| Formula | System | Theory | Remark | Initial-state contribution to the O 1s binding energy shift from the average over O atoms in the defect-free film [eV] | O 1s BE shift (initial state only, same atom, defective minus pristine) [eV] |
|---|---|---|---|---|---|
| non-crystalline Ga-Zn oxide of metal composition Ga:Zn = 5:1 | O atom (bonded to 3 Ga; 2.72 Å from the defect) at an O vacancy (charge 0; the missing O was bonded to 2 Ga and 1 Zn; nearest metals Zn at 1.6 Å, Ga at 1.7 Å, Ga at 1.7 Å, Ga at 3.2 Å and Ga at 3.7 Å) | DFT (r2SCAN) | not checked against measurements; a learned potential made the glass; with the core hole its sign may differ | 0.28 | 0.09 |
| amorphous In-Zn oxide (In:Zn = 1:2) | O atom (bonded to 1 In and 3 Zn; 2.73 Å from the defect) at an O vacancy holding one H (charge +1; as H on metal; the missing O was bonded to 1 In and 3 Zn; nearest metals Zn at 1.7 Å, Zn at 2.0 Å, Zn at 2.3 Å, In at 2.8 Å and In at 3.1 Å) | DFT (r2SCAN) | not checked against measurements; a learned potential made the glass; includes a lasting rearrangement of the glass; without the cell's charged background, about 0.2 eV higher per unit of positive charge; with the core hole its sign may differ | 0.08 | 0.13 |
| amorphous In-Zn oxide (In:Zn = 5:1) | O atom (bonded to 3 In; 2.69 Å from the defect) at two interstitial H from a split H2 (charge 0; as one H on metal and a hydroxyl; the metals nearest to either H are In at 1.8 Å, Zn at 2.3 Å, In at 2.6 Å, In at 2.8 Å and In at 3.2 Å) | DFT (r2SCAN) | not checked against measurements; a learned potential made the glass; with the core hole its sign may differ | -0.94 | -0.54 |
| amorphous In-Ga-Zn oxide (In:Ga:Zn = 3:2:1) | O atom (bonded to 2 In and 1 Ga; 2.98 Å from the defect) at interstitial H (charge -1; as H on metal; nearest metals In at 1.8 Å, Ga at 2.4 Å, Ga at 2.9 Å, In at 2.9 Å and Zn at 3.0 Å) | DFT (r2SCAN) | not checked against measurements; a learned potential made the glass; usually not the lowest form at this charge; without the cell's charged background, about 0.2 eV higher per unit of positive charge; with the core hole its sign may differ | -0.85 | -0.05 |
| non-crystalline Ga-Zn oxide of metal composition Ga:Zn = 1:2 | O atom (bonded to 4 Zn; 3.85 Å from the defect) at interstitial H (charge -1; as a hydroxyl; nearest metals Zn at 2.5 Å, Ga at 2.5 Å, Zn at 2.6 Å, Zn at 2.7 Å and Zn at 3.0 Å) | DFT (r2SCAN) | not checked against measurements; a learned potential made the glass; metals trap two of the electrons, and in HSE06 such forms are almost never as stable as charge +1; includes a lasting rearrangement of the glass; without the cell's charged background, about 0.2 eV higher per unit of positive charge; with the core hole its sign may differ | 0.10 | 0.45 |
| non-crystalline In-Ga oxide of metal composition In:Ga = 1:2 | O atom (bonded to 2 In and 1 Ga; 3.80 Å from the defect) at interstitial H (charge +1; as a hydroxyl; nearest metals In at 2.5 Å, In at 2.5 Å, In at 2.7 Å, Ga at 2.7 Å and Ga at 2.7 Å) | DFT (r2SCAN) | not checked against measurements; a learned potential made the glass; without the cell's charged background, about 0.2 eV higher per unit of positive charge; with the core hole its sign may differ | -0.47 | 0.07 |